DFT results

| formula | space group | theory | volume [Å3/atom] |
|---|---|---|---|
| Mg3Mo | No. 2 | r²SCAN | 20.8 |